Within r2SCAN+rVV10, the reaction Si-O + H2O → Si-OH + H-O of one molecule with one Si-O bond in porous organosilicate glass (SiCOH) with two methyl groups to three Si (modelled as Si27C18O45H54) (at one 1.63 Å bond picked for a low product, with the attacked Si bonded to 3 O and 1 C, and the leaving O to 2 Si at an angle of 160° to the bond) (remark: not checked against measurements; the glass is a bond-switching model) is found to have a relative energy ΔE of the reactant complex (free gas + empty glass = 0) of -0.28 eV.
The reaction Si-CH3 + H2S → Si-SH + CH4 of one molecule with one Si-CH3 bond in non-crystalline SiCN hydrogenated to 39 at.% H (cell formula Si36N22C28H54) (single typical site: bond length 1.87 Å, Si under attack with 1 H and 3 C neighbors, departing C with 3 H and 1 Si neighbors at 105°, 113° and 114° to the bond) was studied in r2SCAN on r2SCAN+rVV10 geometries (remark: not checked against measurements; the glass is a bond-switching model), where its relative energy ΔE of the reactant complex (free gas + empty glass = 0) equals 0.01 eV.